DFT results

1. CeCN<sub>2</sub>Br (space group P2<sub>1</sub>/m): r2SCAN meta-GGA theoretical least direct gap 1.01 eV
2. Cu<sub>3</sub>B<sub>7</sub>O<sub>13</sub>I (space group F-43c): HSE06 hybrid DFT theoretical least direct gap 2.51 eV